Computed values

compound; system; functional; remark; result
Ag on the Cu site at the (101)[010] symmetric tilt grain boundary in θ-CuAl2; optimal segregation site, A = 0.92 nm² per solute atom; r²SCAN; a lower structure of the clean boundary exists; "d_min(Ag-Al) at the Ag solute 2.55 Å; d_min(Ag-Cu) at the Ag solute 2.58 Å; Voronoi cell volume of the Ag solute 14.2 Å^3"
bare (010) β-Ga2O3; "O atom (in C2H3O2; bonded to C, and to Ga of the surface; one of 2 alike) of reacted acetic acid (split into C2H3O2 (on Ga) and H (on O)), areal coverage of 0.73 per square nanometer"; HSE06 ΔSCF on r2SCAN+rVV10 geometries; "its lab check passed, but had no case like this; the surface is metastable, as it has a lower form; other products may be lower"; "O 1s BE (vs. E_vac of the adsorbate-free surface, one-point calibration to experiment) 538.55 eV; O 1s chemical shift referenced to the substrate's own O 1s line 2.26 eV"
CCCCC* dissociation into CCCC* and C* on the Al-terminated Al3Ta(110) surface; -; harmonic transition-state theory on RPBE//rev-vdW-DF2; -; "log10 of the rate constant of the forward reaction in s⁻¹ at 200 °C -3.7; log10 of the rate constant of the forward reaction in s⁻¹ at 300 °C -0.9; log10 of the rate constant of the forward reaction in s⁻¹ at 400 °C 1.1; lg(k_rev/s⁻¹) at 300 °C, site-normalised, unit coverages 8.9"
bare Ru(0001); "reaction Ru(cymene)(chd) → C16H21Ru* + H* (by C-H scission; Ru(cymene)(chd) = (1,3-cyclohexadiene)(p-cymene)ruthenium) at a full inhibitor layer of butanethiol (bound by BuSH → C4H9S* + ½ H2; 5.7 per nm²), less one molecule per cell,, 1.57 nm² cell, gas at 10 Pa"; transition-state theory on optB88-vdW//r2SCAN+rVV10; "not checked against measurements; an unconfirmed saddle; with estimated vibrations"; "Arrhenius activation energy for reaction from the adsorbed state (250 °C) 1.18 eV; log10 of the first-order rate constant for reaction of the adsorbed species, in s⁻¹, at 250 °C 1.0; log10 of the backward rate constant (s⁻¹) at 250 °C 8.8; log10 of the probability of reaction per gas-surface collision at 250 °C -8.7"
substitutional Zn on the In site in freestanding InSe monolayer; -; rev-vdW-DF2; such values missed their lab check; "(+1/0) CTL above the VBM 0.18 eV; (+1/0) CTL below the CBM 1.29 eV; vacuum-aligned ε(+1/0) -5.98 eV; (0/-1) CTL above the VBM 0.76 eV; (0/-1) CTL below the CBM 0.71 eV; vacuum-aligned ε(0/-1) -5.40 eV"
P6_3mc GaN with a substitutional Be_Ga concentration of 6.1×10²⁰ cm⁻³ (1.39% of Ga sites); neutral dopants arranged periodically, fixed undoped r2SCAN cell, without spin-orbit interaction; r²SCAN; not checked against measurements; number of free holes per dopant atom 1
second transition state in the aqueous oxidation of the Si-H bond of Si(GeH3)F2-H (a cluster model of SiGe) by peracetic acid; "3 further explicit waters, etchant at 1 mol/L, multistep oxidation; at this point: H-O forms, Si-H breaks, O-O breaks and H transfer"; B3LYP-D4/C-PCM; -; "distance between the central Si and the leaving H 1.571 Å; absolute value of the imaginary frequency 552 cm⁻¹"
intermediate in the aqueous cleavage of the Ge-Ge bond of GeH(GeH3)2-GeH3 (a cluster model of germanium) by OH⁻; "3 further explicit waters, etchant at 1 mol/L, direct path with no adduct; at this point: with the bond broken and a new group on the center"; ωB97M-V/SMD//B3LYP-D4; -; "intrinsic atomic orbital (IAO) charge on the Ge center 0.54 e; partial charge on the leaving germanium from intrinsic atomic orbital analysis -0.40 e; new-bond Ge–O Wiberg index 0.71"